DFT results

When a freestanding (001)-oriented film of θ-phase Al2O3 (C2/m, 6 cation layers thick) (11.8 × 2.9 × 5.6 Å cell setting, 2×1 lateral supercell, uptake of 3 H2O per 34 Å² of each surface) is calculated with r2SCAN on r2SCAN+rVV10 geometries (remark: the same calculation in r2SCAN+rVV10 missed its lab check), the surface energy γ (mean of both faces, relative to the crystal and free H2O at 0 K) is -0.5 J/m2 and the integral adsorption energy per H2O, starting from the uncovered film (negative for exothermic uptake) is -2.131 eV.
When an unsupported 5-cation-layer ZrO2 (101) slab cleaved from the tetragonal P42/nmc phase (both surfaces with 2 × (2 F in place of one O) per 45 Å² cell each, indexed to a 3.6 Å × 3.6 Å × 5.2 Å cell) is calculated with r2SCAN+rVV10 (remark: not checked against measurements), the surface energy γ (mean of both faces, relative to the crystal and free HF and H2O at 0 K) is -0.1 J/m2, the E_form referenced to monoclinic P21/c bulk and free molecular HF and H2O at 0 K is 22.1 meV per cation, the parent-crystal ΔE vs. bulk monoclinic (P21/c) is 60.9 meV per cation, the reaction energy relative to the bare film per O replaced by 2 F, consuming HF and releasing H2O (negative if favorable) is -2.267 eV, the absolute vacuum-level difference between the two surfaces is 0.00 eV and the change in ionization potential relative to the bare film (from the bulk VBM, averaged over both surfaces) is 1.52 eV.
We ran r2SCAN+rVV10 on a free-standing (101) film of 12 cation layers cut from polar orthorhombic (Pca21) HfO2 (polar axis c, 1×2 cell, with 1 × (O²⁻ added on the positive face and O²⁻ taken off on the negative face) per 73 Å² cell) (remark: not checked against measurements) and found that its surface energy γ (mean of both faces) is 2.2 J/m2, its relative energy ΔE referenced to monoclinic P21/c bulk is 456.0 meV per cation, its parent-crystal ΔE vs. bulk monoclinic (P21/c) is 44.8 meV per cation, its (E − E_bare)/N for N charge pairs placed on the film's surfaces is -3.147 eV, its ΔE_vac (P+ surface minus P− surface) is 0.82 eV and its change in ionization potential relative to the bare film (from the bulk VBM, averaged over both surfaces) is 0.10 eV.
We ran PBEsol on r2SCAN+rVV10 geometries on a freestanding Hf0.5Zr0.5O2 membrane with (001) faces and 6 cation layers, derived from the monoclinic P21/c polymorph (ordering: alternating Hf/Zr planes, cell: 2×1, adsorbates: none) (remark: not checked against measurements) and found that its surface energy γ (mean of both faces) is 1.6 J/m2, its relative energy ΔE referenced to monoclinic P21/c bulk is 443.5 meV per cation, its parent-crystal ΔE vs. bulk monoclinic (P21/c) is 0.1 meV per cation and its absolute vacuum-level difference between the two surfaces is 0.42 eV.
When the (100) facet of Ir-Al compound IrAl (#221) (outer planes as cut: Al/Ir/Al/Ir at depths of 0.0/1.5/3.0/4.5 Å) is calculated with r2SCAN+rVV10//rev-vdW-DF2 (remark: not checked against measurements), the surface energy γ (at mid-range chemical potentials) is 3.0 J/m2.
We ran HSE06 on r2SCAN+rVV10 geometries on a free-standing rutile (P42/mnm) TiO2(110) slab with 4 cation layers (2×1 slab, 2 NH replacing as many O per surface per 38 Å² cell) (remark: not checked against measurements) and found that its surface energy γ (mean of both faces, relative to the crystal and free NH3 and H2O at 0 K) is 1.3 J/m2 and its energy of reaction of the bare film with NH3 to release H2O, per O replaced by NH (exothermic if negative) is 0.991 eV.
When a wurtzite GaN (10-10) slab model (space group P63mc, 6 cation layers, no substrate) (under -2% biaxial strain, clean surfaces) is calculated with PBEsol on r2SCAN+rVV10 geometries (remark: not checked against measurements), the surface energy γ (mean of both faces, relative to the equally strained crystal) is 1.9 J/m2, the energy relative to the bulk wurtzite (P63mc) phase without strain is 334.8 meV per cation, the energy of the equally strained crystal that it was cut from relative to the bulk wurtzite (P63mc) phase without strain is 20.8 meV per cation and the absolute vacuum-level difference between the two surfaces is 0.00 eV.
When a (110) slab in vacuum with 10 cation layers cleaved from bulk rock-salt MgO (space group Fm-3m) (2×2 in-plane cell, uptake of 5 HF per face per 50 Å²) is calculated with r2SCAN+rVV10 (remark: not checked against measurements), the surface energy γ (mean of both faces, relative to the crystal and free HF at 0 K) is -1.7 J/m2, the energy relative to the bulk rock salt (Fm-3m) phase and free HF at 0 K is -270.3 meV per cation and the integral adsorption energy per HF, starting from the uncovered film (negative for exothermic uptake) is -2.755 eV.